Calculated properties

r2SCAN and r2SCAN+rVV10 run on CdI2-type tin(IV) selenide finished: largest ω_LO among the polar modes = 259 cm-1
r2SCAN and HSE06 run on MnAl2Se2S2 (C2) finished: largest ω_LO among the polar modes = 472 cm-1
r2SCAN run on rhombohedral perovskite lanthanum gallate finished: largest ω_LO among the polar modes = 661 cm-1
r2SCAN run on fluorite-type radium fluoride finished: largest ω_LO among the polar modes = 313 cm-1
r2SCAN run on calcium selenite (P21/c) finished: largest ω_LO among the polar modes = 859 cm-1
r2SCAN run on fergusonite terbium niobate finished: largest ω_LO among the polar modes = 843 cm-1
r2SCAN run on strontium fluorosilicate (R-3m) (remark: has imaginary modes) finished: largest ω_LO among the polar modes = 840 cm-1
r2SCAN and HSE06 run on SrCaMnS3 (Cmcm) finished: largest ω_LO among the polar modes = 349 cm-1
r2SCAN+U and HSE06 run on Mg3MnO4 (I4/mmm) finished: largest ω_LO among the polar modes = 683 cm-1
r2SCAN run on BaSc2S4 (Pnma) finished: largest ω_LO among the polar modes = 379 cm-1
r2SCAN+U+rVV10 and HSE06 run on MnMoTeO6 (P21212) finished: largest ω_LO among the polar modes = 980 cm-1
r2SCAN+U and HSE06 run on Ba4Mn3HfO12 (R-3m) finished: largest ω_LO among the polar modes = 745 cm-1
r2SCAN run on Ti3Pt4Bi2Sb2 (I-42m) finished: largest ω_LO among the polar modes = 264 cm-1
r2SCAN and r2SCAN+rVV10 run on C4H6FN3Zn (I-42d) finished: largest ω_LO among the polar modes = 3146 cm-1
r2SCAN run on double perovskite Sr2SmSbO6 finished: largest ω_LO among the polar modes = 701 cm-1
r2SCAN and PBEsol+U run on Y2ScCrS6 (P21/c) finished: largest ω_LO among the polar modes = 377 cm-1
r2SCAN and r2SCAN+rVV10 run on NbSe2Cl2 (P-1) finished: largest ω_LO among the polar modes = 355 cm-1
r2SCAN run on sodium thioantimonate(III) (P213) finished: largest ω_LO among the polar modes = 355 cm-1
r2SCAN run on MgInAlS4 (I-4) finished: largest ω_LO among the polar modes = 486 cm-1
r2SCAN and r2SCAN+rVV10 run on TlLuSe2 (R-3m) finished: largest ω_LO among the polar modes = 201 cm-1
r2SCAN+U and HSE06 run on Sr7Mn4O13 (P21/c) finished: largest ω_LO among the polar modes = 770 cm-1
r2SCAN run on CaAgSeF (P4/nmm) finished: largest ω_LO among the polar modes = 412 cm-1
r2SCAN run on double perovskite Ba2CaTeO6 finished: largest ω_LO among the polar modes = 731 cm-1
r2SCAN and HSE06 run on Y2CuO4 (Cmce) finished: largest ω_LO among the polar modes = 651 cm-1
r2SCAN and HSE06 run on cubic gadolinium pyrogermanate finished: largest ω_LO among the polar modes = 688 cm-1
r2SCAN+U and HSE06 run on Fe3Si2O8 (P21/c) finished: largest ω_LO among the polar modes = 1048 cm-1
r2SCAN run on CaSi(BO3)2 (R-3) finished: largest ω_LO among the polar modes = 1439 cm-1
r2SCAN run on Ag2CuAsS4 (I-4) finished: largest ω_LO among the polar modes = 363 cm-1
r2SCAN run on Zn2Sc2O5 (R3m) finished: largest ω_LO among the polar modes = 779 cm-1
r2SCAN run on cobalt arsenic sulfide (Pca21) finished: largest ω_LO among the polar modes = 407 cm-1
r2SCAN and PBEsol run on gadolinium disulfide (P21/c) finished: largest ω_LO among the polar modes = 302 cm-1
r2SCAN+U and HSE06 run on GaMoF6 (R-3) finished: largest ω_LO among the polar modes = 648 cm-1